First-principles data

Sn₄S₅Te₂Se (space group Cm) was studied in DFT (PBE) (remark: doubtful: it includes the strain energy of another functional's geometry), where its alloy formation enthalpy from the Cm parent compounds Sn₄S₅Se₃ and Sn₄S₅Te₃ equals 4.299 meV per atom.